DFT results

[HSE06 on r2SCAN geometries] amorphous In-Ga-Zn oxide (In:Ga:Zn = 3:2:1), In atom (bonded to 6 O at 2.07 to 2.50 Å), defect-free, quenched sample 6 (remark: such values missed their lab check, which had only other elements; a learned potential made the glass): quadrupole coupling constant C_Q of ¹¹⁵In = -267 MHz
[HSE06 on r2SCAN geometries] amorphous In2O3, In atom (bonded to 6 O at 2.10 to 2.24 Å), defect-free, quenched sample 7 (remark: such values missed their lab check, which had only other elements; a learned potential made the glass): quadrupole coupling constant C_Q of ¹¹⁵In = -141 MHz